{"compound": "Sr2Au7Ga", "space_group": "P-4m2", "method": "r²SCAN", "ρ × λ (worst axis) [×10⁻¹⁶ Ω m²]": 18.9}
{"compound": "Ta5RhPt4", "space_group": "P4/mmm", "method": "r²SCAN", "ρ × λ (worst axis) [×10⁻¹⁶ Ω m²]": 13.2}